Computed values

SevenNet-l3i5 (machine-learned potential) gives a (112̄0)-oriented surface of wurtzite gallium antimonide (slab thickness = 12.9 Å) a surface energy of 0.38 J/m².